| compound | space group | functional | result |
|---|---|---|---|
| BaB2O4 | R-3c | r2SCAN meta-GGA | electronic permittivity 2.62; lowest optical vibration at Γ 35 cm⁻¹; highest vibration at Γ, with the longitudinal shift 1531 cm⁻¹ |
| Na2SiO6 | P321 | r2SCAN meta-GGA | electronic permittivity 2.52; lowest optical vibration 28 cm⁻¹; highest vibration at Γ, with the longitudinal shift 975 cm⁻¹; polar coupling factor 1/ε∞ − 1/ε0 0.248 |
| CdCu2GeS4 | Pc | r2SCAN meta-GGA | electronic permittivity 7.99 |
| PbBrCl | Pnma | r2SCAN meta-GGA | electronic permittivity 5.43 |
| HgS2C2N2 | C2/m | r2SCAN meta-GGA | electronic permittivity 3.88 |
| TaMg2N3 | C2/m | r2SCAN meta-GGA | electronic permittivity 7.31; lowest optical vibration at Γ 36 cm⁻¹; highest vibration at Γ, with the longitudinal shift 734 cm⁻¹; mean frequency of the polar vibrations 167 cm⁻¹ |
| BiLi3Br6 | P31m | r2SCAN meta-GGA | electronic permittivity 3.37; lowest optical vibration at Γ 37 cm⁻¹; highest vibration at Γ, with the longitudinal shift 382 cm⁻¹; mean frequency of the polar vibrations 109 cm⁻¹ |
| Na2KBAs2 | I4/mmm | r2SCAN meta-GGA | electronic permittivity 4.58 |